Calculated properties

Cu3P2O8 in P-1 by r2SCAN (remark: not the ground state) => Debye temperature ΘD from the average sound velocity 491.6 K
orthorhombic MnPtCo3Ni3 in Amm2, +1.5% equibiaxial strain in (010), other strain components zero by PBEsol => magnetization M 1.29 μ_B/atom
hexagonal Mn2Sn in P-62m, FM ordering by PBEsol => electronic density of states near the Fermi level (within about 0.2 eV) 0.864 states/eV per atom, electron spin polarization in an energy window around EF -60.99 %, largest atomic spin magnetic moment 3.180 Bohr magnetons
Ti6IrBi in Pm-3 by PBEsol => ν (Hill average) 0.344, polycrystalline longitudinal sound velocity 4.964 km/s, polycrystalline shear wave velocity 2.422 km/s, Debye temperature ΘD from the average sound velocity 318.4 K
triclinic C6H12Cl2HgN4Se3 in P-1 by rVV10 (remark: doubtful: it relaxed to a cell whose proportions differ from the given one's by over 8%) => enthalpy of formation -0.15 eV atom⁻¹
monoclinic Hf2TaSe4Te2 in C2/m, under +0.75% shear between [010] and [001] by rev-vdW-DF2 => electronic density of states near the Fermi level (within about 0.2 eV) 0.403 states/eV per atom, energy difference ΔE with respect to the unstrained lattice 0.143 meV per atom, shear stress 0.239 GPa
Ni3Ag2In in C2, at 5 GPa by PBEsol => atomic volume 13.5 Å3/atom
tetragonal Mg3IrAu2 in P4/mmm by HSE06 (remark: doubtful: it includes the strain energy of another functional's geometry) => enthalpy of formation -0.55 eV atom⁻¹
triclinic ZnCuMo2O8 in P-1, at 16 GPa by PBEsol => largest atomic spin magnetic moment 0.355 Bohr magnetons
trigonal Ta3Mn5Co3Zn in P3m1 by HSE06 => electronic density of states near the Fermi level (within about 0.4 eV) 0.434 states/eV per atom, electron spin polarization in an energy window around EF -1.18 %, largest atomic spin magnetic moment 3.062 Bohr magnetons
triclinic C6H4FNO2 in P-1, at 1.5 GPa by rVV10 => atomic volume 9.3 Å3/atom
orthorhombic BaCaCd4As4 in Cmmm by CAM-B3LYP => reflectivity R(λ = 589 nm) 29.22 %, n(589 nm) 3.353, extinction coefficient k at 589 nm 0.000, n(193 nm) 2.312, extinction coefficient k at 193 nm 2.756